Calculated properties

crystal  space group  case  theory  remark  result
CaSrSi  F-43m  -  PBEsol+D3(BJ)+SOC  -  directionally averaged hole effective mass (harmonic mean) 0.560 m_e
rock-salt barium monotelluride  Fm-3m  -  CAM-B3LYP  -  calculated electronic band gap 5.06 eV
Ir2Zn3  R-3m  -  HISS  -  calculated electronic band gap 0.00 eV
zinc-blende mercury(II) selenide  -  under biaxial strain of -1% in the (111) plane  MS1  -  E_strained − E_unstrained 1.616 meV per atom; average in-plane stress (tensile positive) -0.843 GPa
GeHfO3  P2_1/m  -  DFT-PBEsol  doubtful  directionally averaged hole effective mass (harmonic mean) 1.405 m_e
WMo2Se2Te4  P-6m2  under biaxial strain of -3% in the (0001) plane  rVV10  -  calculated direct gap E_g,dir 0.885 eV
ordered Cd0.2Zn0.8S0.2Se0.8  R3m  -  DFT (r2SCAN)  -  lattice parameter along the a axis 4.020 Å; unit-cell parameter c 49.73 Å; D_calc 5.166 g/cc; average nearest-neighbour interatomic distance 2.436 Å
KLi2Sb  Amm2  -  hybrid DFT (HSE06)  -  enthalpy of formation -0.60 eV/atom
BaSeI  Immm  -  DFT (r2SCAN)  -  static dielectric constant κ 7.0
Ba2ZrSnO6  Fm-3m  -  vdW-DF3-opt1  -  highest Γ-point phonon frequency of the simulation cell 772.5 1/cm
LaHgHfBi3  P2_1/m  -  HISS  -  calculated electronic band gap 0.00 eV
Ga3B2P3Sb2  R3m  -  DFT-PBEsol  without LO-TO splitting  maximum zone-center phonon frequency (no LO-TO splitting) 679 1/cm
Sc2InAl3N6  Pm  -  PET-OMat-S (machine-learned potential)  -  enthalpy of formation -1.13 eV/atom
Cu2MnZrSe4  Fmm2  -  PBEsol+U  -  magnetization M 0.00 Bohr magnetons per atom
In6P4SbAs  Cm  under biaxial strain of -1.5% in the (010) plane  DFT-PBEsol  -  E_strained − E_unstrained 4.445 meV per atom; average in-plane stress (tensile positive) -1.749 GPa
Li2ThBr6  P-31m  -  MACE-MPA-0+D3(BJ) (machine-learned potential)  -  Voigt–Reuss–Hill shear modulus 7.82 GPa; isotropic Young's modulus in the Voigt–Reuss–Hill (VRH) scheme 19.95 GPa; C11 35.04 GPa; C12 10.11 GPa; C13 5.55 GPa; C33 24.22 GPa
TiSi2C3  P6_3mc  +3% strain along the [0001] axis, no transverse cell relaxation  DFT (r2SCAN)  -  calculated direct gap E_g,dir 1.660 eV
InAlO3  R-3  -  TM  -  effective mass of electrons 0.27 m_e
rock-salt BaO  Fm-3m  -  PET-OMat-S (machine-learned potential)  -  average volume per atom 22.1 Å³ per atom
CuAl  Pm-3m  under biaxial strain of +2.4% in the (001) plane  PET-OMat-S (machine-learned potential)  -  E_strained − E_unstrained -0.367 meV per atom; average in-plane stress (tensile positive) 0.004 GPa
WRu3Si4  R3  -  DFT (LDA)  -  enthalpy of formation -0.53 eV/atom
ordered Sn0.5Ge0.5  R-3m  under biaxial strain of +2% in the (0001) plane  DFT (LDA)  -  density of states N(E) averaged over approximately E_F ± 0.2 eV 0.192 states/eV per atom; Fermi-surface average of v_F 5.027 10⁵ m/s
ordered WS1.5Se0.5  P3m1  -  rev-vdW-DF2  -  D_calc 8.057 g/cc; average nearest-neighbour interatomic distance 2.439 Å; lattice parameter along the a axis 3.203 Å; unit-cell parameter c 12.59 Å; mean bond length between the W site and its 6 nearest neighbours 2.448 Å
Ca4PBr5  C2/m  -  DFT (r2SCAN)  -  average volume per atom 30.7 Å³ per atom